Simulation summary

Formula & Space group & Theory & Result \\
\hline
Ti5Ta2Rh & Fmm2 & r²SCAN & 3d orbital population per Ti atom (occupied states) 2.9; E$_F$-referenced center of mass of the occupied Ti 3d partial DOS -1.42 eV; 5d orbital population per Ta atom (occupied states) 4.3; E$_F$-referenced center of mass of the occupied Ta 5d partial DOS -1.60 eV; 4d orbital population per Rh atom (occupied states) 8.2; E$_F$-referenced center of mass of the occupied Rh 4d partial DOS -2.91 eV \\
BaNp$_2$S$_4$ & Cmcm, no. 63 & r2SCAN+rVV10 & 5p orbital population per Ba atom (occupied states) 6.0; E$_F$-referenced center of mass of the occupied Ba 5p partial DOS -13.47 eV; 6d orbital population per Np atom (occupied states) 2.0; 5f orbital population per Np atom (occupied states) 4.2; E$_F$-referenced center of mass of the occupied Np 5f partial DOS -0.75 eV; 3p orbital population per S atom (occupied states) 4.7 \\